- YAlN2 [C2/m]: HSEsol calculated energy gap 1.4 eV
- orthorhombic Bi1 O4 Sb1 [Cmmm], +2.4% [010] uniaxial strain, lateral dimensions fixed: HSE06@PBE calculated energy gap 1.9 eV